Calculated properties

[harmonic transition-state theory on r²SCAN+rVV10//rev-vdW-DF2] bimolecular surface reaction of RhCl(PF3)2 and BH2 adsorbates to Rh(PF3)2 and BH2Cl adsorbates on the (211) face of rhodium (remark: the same calculation in rev-vdW-DF2 missed its lab check on barriers; a bond is so stretched that an adsorbate may be little more than its pieces; the barrier may be far too high, as the path may not begin at the reactant's lowest pose; the path may not begin at the reactant's pose; no saddle, as the path falls straight to the products; the slab's lower magnetic state isn't used): log10 of the forward rate constant in s⁻¹ (200 °C, per site at unit coverages) = 2.3, log10 of the forward rate constant in s⁻¹ (300 °C, per site at unit coverages) = 3.9, log10 of the forward rate constant in s⁻¹ (400 °C, per site at unit coverages) = 5.1